DFT results

AM05 run on orthorhombic LaCoPbGeSi (Imm2, orthorhombic) finished: density of states within about 0.4 eV of the Fermi energy = 0.403 states/eV per atom
HISS run on trigonal RbGaPH (P3m1, trigonal), (11-20) facet, 3.9 Å film finished: calculated E_g^dir = 3.016 eV
PBEsol+SOC run on VH4O2I2 (C2/m) (remark: doubtful) finished: conduction-band effective mass = 1.10 m₀
HSE06 hybrid DFT run on triclinic SrMg9Pd3 intermetallic (P-1, triclinic) finished: density of states within about 0.4 eV of the Fermi energy = 0.377 states/eV per atom
r²SCAN+D4 run on monoclinic AgZn4 intermetallic (C2/m, monoclinic), neutral Ag vacancy defect, 30-atom cell, Zn-rich (remark: doubtful: it includes the strain energy of another functional's geometry) finished: defect formation enthalpy ΔH_f = 0.57 eV
GGA-PBEsol run on CsCl-type iron monoaluminide, Mo atom occupying an Al lattice site, 1 in 16 finished: density of states within about 0.4 eV of the Fermi energy = 1.072 states/eV per atom, spin polarisation of the electronic states near the Fermi level = -48.77 %, largest local magnetic moment (spin contribution) = 0.825 μB
r2SCAN meta-GGA run on rhombohedral strontium disilicide (R-3m, rhombohedral), neutral H in an interstitial position, 24-atom cell finished: density of states within about 0.4 eV of the Fermi energy = 0.204 states/eV per atom
WC run on tetragonal CaY8 intermetallic (I4/mmm, tetragonal), neutral C in an interstitial position, 27-atom cell, Y-rich (remark: doubtful: it includes the strain energy of another functional's geometry) finished: defect formation enthalpy ΔH_f = -0.89 eV
r2SCAN meta-GGA run on monoclinic MoIr5 intermetallic (C2/m, monoclinic), (010) facet, 7.7 Å film finished: workfunction = 5.23 eV
DFT-LDA run on tetragonal bismuth oxychloride (P4/nmm, tetragonal), two-dimensional (2D) nanosheet, 1 layer finished: harmonic mean of the directional hole effective masses = 0.684 m₀
HSEsol run on orthorhombic Au6Cu5 intermetallic (Immm, orthorhombic), (001) facet, 17.8 Å film (remark: doubtful: it includes the strain energy of another functional's geometry) finished: γ_surf = 1.30 J m-2
HSE06 hybrid DFT run on rhombohedral Al4Hf2ZrC6 (aluminum hafnium zirconium carbide) (R-3m, rhombohedral), neutral H in an interstitial position, 52-atom cell, from the pure elements (remark: doubtful: it includes the strain energy of another functional's geometry) finished: defect formation enthalpy ΔH_f = -0.39 eV
HSE06 hybrid DFT run on Ti5Al2C3 MAX phase, Sn atom occupying a Ti lattice site (site 3 of 3), 1 in 20 finished: density of states within about 0.4 eV of the Fermi energy = 0.246 states/eV per atom
GGA-PBEsol run on tetragonal TiV2Ag4 intermetallic (I4mm, tetragonal) (remark: doubtful: the cell and its end members may not have kept one structure) finished: ΔE_mix vs. I4/mmm Ti3Ag4 and I4/mmm V3Ag4 = 114.6 meV per atom
MS-B86bl run on monoclinic In2Ti2O7 (indium titanium oxide) (C2/m, monoclinic), (110) facet, 10.4 Å film finished: ionization potential (IP) = 7.00 eV
GGA-PBEsol run on monoclinic Al4B4N7P (Pm, monoclinic) finished: enthalpy of formation = -0.84 eV atom⁻¹
r²SCAN+rVV10 run on tetragonal Ti5CN4 (I4/mmm, tetragonal), neutral N vacancy defect (site 2 of 2), 50-atom cell, from the pure elements finished: defect formation enthalpy ΔH_f = 3.24 eV
r2SCAN meta-GGA run on monoclinic Zr2In intermetallic (C2/m, monoclinic), (001) facet, 13.8 Å film finished: density of states within about 0.2 eV of the Fermi energy = 0.928 states/eV per atom
HSE06 hybrid DFT run on SrCaScAgTe4 (P2/m) finished: Hill-averaged shear modulus G_H = 21.17 GPa, aggregate Young's modulus Y (VRH) = 54.88 GPa, Hill-averaged Poisson ratio = 0.296, longitudinal wave velocity of the polycrystalline aggregate = 3.693 km s⁻¹, isotropic aggregate V_S = 1.988 km s⁻¹, Debye temperature derived from elastic moduli = 211.1 K
GGA-PBEsol run on tetragonal RbAgC2 (rubidium silver carbide) (P4/mmm, tetragonal), (110) facet, 15.8 Å film finished: EA = 2.64 eV
r2SCAN meta-GGA run on orthorhombic VW3C4 (vanadium tungsten carbide) (Fmm2, orthorhombic) finished: enthalpy of formation = -0.20 eV atom⁻¹
r2SCAN meta-GGA run on rock-salt HfN (Fm-3m), Ag substituting for Hf, 1 in 27 (remark: doubtful) finished: density of states within about 0.4 eV of the Fermi energy = 0.255 states/eV per atom
GGA-PBEsol run on rhombohedral CoNi2Cu intermetallic (R-3m, rhombohedral), (11-20) facet, 4.9 Å film finished: density of states within about 0.2 eV of the Fermi energy = 1.132 states/eV per atom, spin polarisation of the electronic states near the Fermi level = -68.15 %, largest local magnetic moment (spin contribution) = 1.942 μB
DFT-LDA run on orthorhombic RuCoAl intermetallic (Cmcm, orthorhombic) (remark: doubtful: it includes the strain energy of another functional's geometry) finished: enthalpy of formation = -0.17 eV atom⁻¹
DFT-LDA run on trigonal Mg3Ru3Ga2B (magnesium ruthenium gallium boride) (P31m, trigonal), Hg atom occupying a Ga lattice site, 1 in 6 finished: density of states within about 0.4 eV of the Fermi energy = 0.614 states/eV per atom
DFT-LDA run on tetragonal HfAlC2 (hafnium aluminum carbide) (P4/mmm, tetragonal) (remark: doubtful: it includes the strain energy of another functional's geometry) finished: enthalpy of formation = -0.08 eV atom⁻¹
SOGGA11 run on trigonal SnGe12Si3 (P3m1, trigonal), Sb atom occupying a Si lattice site (site 2 of 3), 1 in 9 (remark: doubtful: it includes the strain energy of another functional's geometry) finished: substitution energy E_sub = 0.70 eV
HSEsol run on hexagonal germanium diiodide (P6_3mc, hexagonal), two-dimensional (2D) nanosheet, 1 layer finished: ionization potential (IP) = 6.33 eV
r2SCAN meta-GGA run on tetragonal FeCu8 intermetallic (I4/mmm, tetragonal), (001) facet, 7.1 Å film (remark: not the ground state) finished: ⟨d_NN⟩ = 2.494 Å, slab thickness d between the centres of the outermost atoms = 5.533 Å, shortest interatomic distance = 2.480 Å
MACE-MPA-0 (machine-learned potential) run on rhombohedral TiNi3Si8 (titanium nickel silicide) (R-3m, rhombohedral) finished: compression modulus = 142 GPa
GGA-PBEsol run on MgNbFeNi (F-43m) finished: density of states within about 0.4 eV of the Fermi energy = 0.845 states/eV per atom
r2SCAN meta-GGA run on In7As5Sb2 (C2/m), S substituting for Sb, 1 in 4 finished: substitution energy E_sub = -1.63 eV